First-principles data

surface reaction Al(CH3)3I* + TiI3* → Al(CH3)2I* + Ti(CH3)I3* on the Al-terminated γ-TiAl(110) surface
functional: harmonic transition-state theory on optB88-vdW//rev-vdW-DF2
remark: the same calculation in rev-vdW-DF2 missed its lab check on barriers; the saddle is only one stage's, and another may be higher; a lower minimum lies just before the saddle; DFT didn't follow the whole path; a reactant or product has no intact minimum
log₁₀(k_1/s⁻¹), forward step, per site with θ = 1 for each adsorbed reactant, T = 200 °C: 10.9
log₁₀(k_1/s⁻¹), forward step, per site with θ = 1 for each adsorbed reactant, T = 300 °C: 11.1
log₁₀(k_1/s⁻¹), forward step, per site with θ = 1 for each adsorbed reactant, T = 400 °C: 11.2

wurtzite aluminium nitride, Al-site Sn, overall spin moment 0 μB when the defect charge is +1, 1 μB when it is 0
functional: HISS
remark: one charge is never the lowest (negative U)
generalized coordinate change ΔQ, charge states +1/0: 2.52 amu^½ Å
largest shift in atomic position between the relaxed +1 and 0 charge states: 0.18 Å

5-layer stack of BN in Ab Bc Cb Ba Ac stacking, stacking sequence read from the bottom up, capital letters denote anions
functional: LDA
remark: not checked against measurements
valence band edge E_v relative to the vacuum above the top surface: -5.688 eV
energy of the conduction band bottom with the top-side vacuum level set to zero: -1.807 eV

the aqueous cleavage of the Si-Si bond of SiF-Si across the dimer of a nine-atom cage cut from Si(100) and capped with H (a cluster model of silicon) by F⁻, 3 further explicit waters, etchant at 1 mol/L, associative path
functional: r2SCAN-D4/SMD//B3LYP-D4
remark: this method missed its lab check; no saddle was found, so a constrained structure stands in for it
Gibbs free energy of TS2 (Si–Si bond cleavage) relative to the separated reactants at 25 °C: 32.7 kJ mol⁻¹
ΔG‡ for Si-O bond formation via TS3 measured from the separated reactants at 25 °C: 32.8 kJ mol⁻¹

substitutional fluorine impurity (F_O) in an amorphous oxide of In and Ga in the atomic ratio 2:1, charge state +1, fluoride ion, bond lengths F–Ga 2.02 Å, F–In 2.14 and 2.19 Å
functional: r2SCAN
remark: a learned potential made the glass
harmonic wavenumber of the highest localised defect vibration (host immobilised): 480 cm-1
Bader charge q_Bader of that F: -0.80 e

non-polar orthorhombic (Pbcn) HfO2 with Ce on 12.5% of the cation sites, with the dopants clustered on neighbouring sites, σ = 0, Hf28Ce4O64 supercell
functional: HSE06 on r2SCAN+rVV10 geometries
remark: not checked against measurements
theoretical electronic band gap (counting any defect levels): 4.0 eV

wurtzite AlN with 33.3% Mg and 16.7% Ta on the cation sublattice, zero pressure, one Al24Mg16Ta8N48 SQS, single-domain state
functional: r2SCAN
remark: not checked against measurements
elastic stiffness constant C11: 282 GPa
elastic stiffness constant C12: 127 GPa
elastic stiffness constant C13: 109 GPa
elastic stiffness constant C33: 152 GPa
elastic stiffness constant C44: 94 GPa

amorphous InGaZnO4 with a surface OH density of 6.9 nm⁻², N atom (in C6H18HfN3; bonded to 2 C and Hf; one of 2 alike) of the adsorbed product of the step O-H* + Hf(NMe2)4 → O-Hf(NMe2)3* + HNMe2, surface concentration Γ = 0.86 nm⁻²
functional: HSE06 ΔSCF on r2SCAN+rVV10 geometries
remark: not checked against measurements; one small patch, and a learned potential made the glass; the surface is metastable, as it has a lower form; the product may have lower forms
ΔE_B(N 1s) vs. N bonded to 2 C and 1 Hf in Hf(NMe2)4(g): -0.58 eV

bare (111) face of copper, (cyclopentadienyl)tris(dimethylamido)hafnium adsorbed on a full inhibitor layer of butylphosphonic acid (bound by BuPO3H2 → PC4H10O3* + ½ H2; 5.4 per nm²), less one molecule per cell,, 1.48 nm² of surface per supercell
functional: rev-vdW-DF2//r2SCAN+rVV10
remark: not checked against measurements; the reference layer relaxed to a lower form
adsorption energy for molecular (undissociated) adsorption, negative if favorable: -0.49 eV

reaction Ru(C6H6)(tmm)* → Ru(tmm)* + C6H6* on Ru(0001), tmm: trimethylenemethane
functional: RPBE//rev-vdW-DF2
remark: the path may rise further; only an estimate, as no saddle converged; the reactant is unbound in this method, so this means little
activation energy from the adsorbed reactant: 1.18 eV

the reaction MoO2(NH2)Cl2* → MoO2(NH2)Cl* + Cl* on Mo/N-terminated β-Mo2N(001)
functional: optB88-vdW//rev-vdW-DF2
remark: the same calculation in rev-vdW-DF2 missed its lab check
activation energy from the adsorbed reactant: 0.08 eV

reaction Ru(CO)4(PH3)(g) + e⁻ → Ru(CO)4⁻(g) + PH3⁺(g) + e⁻
functional: r2SCAN-D4//ωB97X-D3(BJ)
remark: not checked against measurements
thermochemical threshold E_th(0 K): 8.80 eV

orthorhombic Ni2Sc3Si3 (space group Cmcm), structure optimized with r2SCAN, axes chosen so that c > b > a
functional: LAK + Boltzmann transport with a constant relaxation time
remark: the same calculation in r2SCAN missed its lab check on Hall coefficients for a constant mean free path
normal Hall coefficient at 295 K (low field along a, negative for n-type conduction): -4.98 ×10⁻¹⁰ m³/C
ordinary Hall coefficient for B ∥ b and ω_cτ ≪ 1 at 295 K (R_H < 0 for electrons): 4.68 ×10⁻¹⁰ m³/C
low-field ordinary Hall coefficient R_H at 295 K for B ∥ c: 10.2 ×10⁻¹⁰ m³/C
ordinary Hall coefficient R_0 in the weak-field limit at 295 K, averaged over directions (negative for electron-like carriers): 3.30 ×10⁻¹⁰ m³/C

extra H atom at an interstitial site near the amorphous Al2O3/amorphous In3GaZn2O8 interface, within amorphous In3GaZn2O8, 0.5 Å off interface 1, attached to 1 O in charge state q = +1, to 1 In and 1 Zn in charge state q = -1, electron chemical potential at the VBM of a-In3GaZn2O8, H2 molecules as reference
functional: HISS
remark: one site in one model; its depth differs with its charge; not checked against measurements
E^f (q = +1): -3.19 eV

GSFE-curve midpoint (u/b = 0.5, b = 1/6[11-2]) on (111) in random fcc Cu0.75Zn0.25, segregation not included
functional: r2SCAN
remark: not checked against measurements
generalized stacking fault energy (GSFE): 146 mJ/m²

wurtzite GaN with 4.17% Ca and 4.17% Ti on the cation sublattice, stress-free, one Ga44Ca2Ti2N48 SQS, homogeneous ferroelectric reversal along the path through the layered-hexagonal nonpolar reference
functional: r2SCAN+rVV10
cell volume per cation at the saddle point: 22.52 Å^3
c/a ratio at the transition state: 1.398
theoretical electronic band gap (at the transition state): 1.9 eV

H2O2 on a β-Si3N4(0001) substrate with OH and NH areal densities of 6.0 and 6.0 nm⁻², respectively, coverage 0.67 × 10¹⁴ cm⁻², molecular state
functional: RPBE-D3//r2SCAN+rVV10
remark: not checked against measurements; the surface is metastable, as it has a lower form
binding energy to the surface (negative if bound): -0.54 eV

gaseous CH3CHF⁺, singlet, cation of: 1-fluoroethyl radical
functional: ωB97X-D3(BJ)
zero-point energy: 1.494 eV
minimum harmonic frequency ω_min: 118 cm-1
highest normal-mode frequency (harmonic): 3203 cm-1

reactant complex (RC) of the oxidative addition Ru(CO)4(g) + CH3CH2I(g) → Ru(C2H5)I(CO)4(g), spin multiplicity 1
functional: PBE0-D3(BJ)//ωB97X-D3(BJ)
remark: not checked against measurements
H_rel (298 K, separated reactants as zero): -78.7 kJ mol⁻¹

MoZn7 (space group Fm-3m)
functional: optB88-vdW//rev-vdW-DF2
remark: not checked against measurements
ΔH_f(298 K), harmonic approximation: -0.013 eV/atom

gas-phase ion-pair formation e⁻ + PH2(NHtBu) → PH(NHtBu)⁺ + H⁻ + e⁻
functional: r2SCAN-D4//ωB97X-D3(BJ)
remark: not checked against measurements
thermochemical threshold E_th(0 K): 9.09 eV

amorphous HfO2 with a surface OH density of 6.7 nm⁻², surface Hf atom (bonded to 6 O, and to Cl of the adsorbate; 3.1 Å below the adsorbate-free surface's top heavy atom) beside the adsorbed product of the step O-H* + HfCl4 → O-HfCl3* + HCl, surface concentration Γ = 0.84 nm⁻²
functional: HSE06 ΔSCF on r2SCAN+rVV10 geometries
remark: its lab check passed, but had no case like this; one small patch, and a learned potential made the glass; the product may have lower forms; less sure for a transition metal in a compound
Hf 4f7/2 chemical shift referenced to the substrate's own Hf 4f7/2 line: 0.57 eV

4H-carborundum, vacancy on the Si sublattice neighboring Si-site B, both defect sites at hexagonal (h) Si positions, net magnetization 3 μB in charge state -2 and 2 μB in charge state -3, with charge state -3 in a metastable structure
functional: HISS
remark: the spin is unsure; the pair isn't bound at some charges; such barriers missed their lab check, and real ones can be far lower
Marcus electron-capture barrier, q = -2: 0.03 eV

cubic strontium titanium trioxide (space group Pm-3m), Sr-site Sb
functional: r2SCAN with HSE06 band edges
remark: a further charge may be stable
upper limit of the stable charge-state range: 3 e
minimum stable charge state: 1 e

reaction SiCl2(OH)(g) + e⁻ → SiCl(OH)⁺(g) + Cl(g) + 2e⁻
functional: ωB97M-V//ωB97X-D3(BJ)
remark: not checked against measurements
thermochemical threshold E_th(0 K): 12.01 eV

initially bare α-MoO3(010) with 10.8 × 10¹⁴ O atoms/cm² each replaced by 2 F, reaction O(surface) + 2 HF(g) → 2 F(surface) + H2O(g), periodic surface cell, 1.29 nm² in area
functional: rev-vdW-DF2//r2SCAN+rVV10
remark: not checked against measurements; a rebuilt layer, which a real surface needn't reach; the slab may be too thin
average reaction energy from zero to this coverage: -0.39 eV
mean energy change of the reaction on going from 7.0 nm⁻² to this coverage: -0.40 eV

zinc-blende gallium(III) antimonide, Ga-site C
functional: r2SCAN+rVV10 with HSE06 band edges
remark: a lower state may be missing; this method missed its lab check
upper limit of the stable charge-state range: 1 e

rutile-phase TiO2 containing 1 Pb and 2 Ta in place of Ti atoms per 8 formula units, most stable configuration found, cell and ions fully relaxed, Cm symmetry
functional: HSE06 on r2SCAN+rVV10 geometries
remark: not checked against measurements
theoretical electronic band gap: 2.7 eV

brookite TiO2:Hf (4 Hf_Ti in 8 f.u.), one quasi-random structure, cell and atomic positions fully optimized
functional: PBEsol
remark: the same calculation in r2SCAN+rVV10 missed its lab check; these methods wrongly put other TiO2 phases below rutile; the brookite cell's phonons weren't tested
energy difference ΔE relative to the rutile structure: -45.3 meV per formula unit

HfO2 with an interfacial layer of SiO2 on Si0.75Ge0.25(001) strained to match silicon, Si dangling bond (backed by one Ge, one O and one Si) with P in place of the Si (charge 0; 0.5 Å into the Si0.75Ge0.25 from the Si0.75Ge0.25/SiO2 interface at the channel's upper face; nearest its centre are P at 0.0 Å, O at 1.7 Å and Si at 2.3 Å) in a stack
functional: PBEsol on HSE06 geometries
remark: atoms' shifts narrowly missed their lab check; one small model of the interface; the alloy is an ordered stand-in
initial-state Si 2p binding energy shift due to the defect, for a single atom 3.6 Å from the defect centre: -0.06 eV
defect-induced ΔE_B(Si 2p) (initial state, averaged over 2 atoms 3.7 Å from the defect center): 0.01 eV
initial-state O 1s binding energy shift due to the defect, for a single atom 3.8 Å from the defect centre: 0.00 eV
defect-induced ΔE_B(Ge 2p) (initial state, averaged over 2 atoms 3.8 Å from the defect center): 0.00 eV
initial-state O 1s binding energy shift due to the defect, for a single atom 3.9 Å from the defect centre: -0.02 eV
defect-induced Si 2p XPS binding energy shift in the initial-state approximation for the one atom of the lower-valued of 2 types located 3.9 Å from the center of the defect: -0.04 eV

α-Al2O3 (space group R-3c), interstitial Cu, charge 0, spin 1/2, about C1 symmetry, nucleus: Cu with 6 O at 2.01 to 2.35 Å and 2 Al at 2.12 to 2.28 Å, part of the defect, 2.12 Å from the atom with the most spin
functional: DD-PBE0 on HSE06 geometries
remark: this charge is never the stable one
atomic spin population (Voronoi partitioning): 0.234 electrons

amorphous WO3 with an OH density of 4.1 nm⁻², as a model of native W oxide, reaction C4H9S* → C4H8 + S* + H* at a full inhibitor layer of butanethiol (bound by BuSH + OH* → C4H9S* + H2O; 4.1 per nm²), 1.46 nm² of surface per supercell
functional: transition-state theory on HSE06-D3(BJ)//r2SCAN+rVV10
remark: r2SCAN+rVV10 missed its lab check on layers' densities and losses; one patch of a glass that a learned potential made
k_B T² d ln k_fwd/dT at 250 °C: 1.87 eV
250 °C rate constant in the forward direction, as log10(k/s⁻¹): -5.2
log k_b (base 10, backward reaction, s⁻¹) at 250 °C: 3.3
E_a for desorption of the gaseous product (Arrhenius, 250 °C): 0.45 eV
log10 k in s⁻¹ for the product desorption step at 250 °C: 12.4